First-principles data

- Ta2Nb2As3P in P1, no. 1: DFT (PBE) enthalpy of formation -0.70 eV per atom
- TaSi5C6 in P3m1: DFT (PBEsol) enthalpy of formation -0.12 eV per atom
- BaCu in P6_3/mmc, no. 194: DFT (LDA) (remark: doubtful: it includes the strain energy of another functional's geometry) enthalpy of formation 0.09 eV per atom
- Ga3PAs2 in Imm2, no. 44: DFT (PBE) enthalpy of formation -0.39 eV per atom
- Al2NP in P3m1, no. 156: PET-OMat-S (machine-learned potential) enthalpy of formation -0.71 eV per atom
- Sn3SiO8 in C2/m: r2SCAN+D3(BJ) enthalpy of formation -2.10 eV per atom
- Zr3Zn in P6_3/mmc, no. 194: MACE-MPA-0 (machine-learned potential) enthalpy of formation -0.11 eV per atom
- Pb2Si4C3Ge3 in Cm, no. 8: DFT (PBEsol) enthalpy of formation 0.44 eV per atom
- Eu3Ni4In4 in I-43m, no. 217: DFT (PBEsol) enthalpy of formation -0.36 eV per atom
- InAlO3 in Cm, no. 8: MACE-MPA-0+D3(BJ) (machine-learned potential) enthalpy of formation -2.37 eV per atom
- Ga2Al3As2Sb3 in Cm, no. 8: PET-OMAD-S (machine-learned potential) enthalpy of formation -0.20 eV per atom
- rhombohedral GeSe in R3m: PET-OMAD-S (machine-learned potential) (remark: doubtful: it includes the strain energy of another functional's geometry) enthalpy of formation -0.25 eV per atom; vs measured: GeSe (Pnma): formation enthalpy -50.3 kJ/mol (298.15 K, fluorine combustion calorimetry)
- CuAg2TaS2Te2 in Cmm2, no. 35: PET-OMat-S (machine-learned potential) enthalpy of formation -0.43 eV per atom
- Mg3Al2Si3N8 in Pm, no. 6: PBE+D3 (remark: doubtful: it includes the strain energy of another functional's geometry) enthalpy of formation -1.14 eV per atom
- Mg3ZnO4 in P4/mmm, no. 123: DFT (LDA) (remark: doubtful: it includes the strain energy of another functional's geometry) enthalpy of formation -2.75 eV per atom
- SnGe3 in Fmm2, no. 42: PW91 enthalpy of formation 0.11 eV per atom
- Nb2AsP in Pc, no. 7: DFT (PBEsol) (remark: doubtful: it includes the strain energy of another functional's geometry) enthalpy of formation -0.89 eV per atom
- La2O2Se in P-3m1, no. 164: PBE+D3(BJ) (remark: doubtful: it includes the strain energy of another functional's geometry) enthalpy of formation -3.11 eV per atom
- GeSi3C3Sn in R3m, no. 160: DFT (r2SCAN) (remark: doubtful: it includes the strain energy of another functional's geometry) enthalpy of formation 0.29 eV per atom
- ScAlIn2O6 in R3, no. 146: DFT (LDA) (remark: doubtful: it includes the strain energy of another functional's geometry) enthalpy of formation -2.73 eV per atom
- HfTiGeSi3 in C2, no. 5: DFT (PBEsol) enthalpy of formation -0.58 eV per atom
- Ba2TaSnO6 in Fm-3m, no. 225: WC enthalpy of formation -2.61 eV per atom
- Cs2Cd2I5Br in I4/mmm, no. 139: MACE-MPA-0 (machine-learned potential) enthalpy of formation -1.15 eV per atom
- PbSb2Te4 in R-3m, no. 166: r2SCAN+rVV10 enthalpy of formation -0.23 eV per atom
- MoTe2 in P2_1/m, no. 11, ultrathin sheet, 1-layer: rev-vdW-DF2 (remark: doubtful: it includes the strain energy of another functional's geometry) enthalpy of formation -0.16 eV per atom
- CdSnS3 in R3m: PBE+D3(BJ) enthalpy of formation -0.45 eV per atom
- ScTaO4 in C2/m, no. 12: DFT (r2SCAN) enthalpy of formation -3.48 eV per atom
- Li4SSe in R-3m, no. 166: revTPSS (remark: doubtful: it includes the strain energy of another functional's geometry) enthalpy of formation -1.36 eV per atom
- Ta4Se5S3, ultrathin sheet: PET-OMat-S (machine-learned potential) enthalpy of formation -0.91 eV per atom
- Cs2SnPbCl3Br3 in Pm, no. 6: PET-MAD-S 1.6 (machine-learned potential) enthalpy of formation -1.64 eV per atom
- MgCd4Se3Te2 in R3m, no. 160: DFT (PBEsol) enthalpy of formation -0.58 eV per atom
- Li9Bi2Sb in Immm, no. 71: BLYP enthalpy of formation -0.62 eV per atom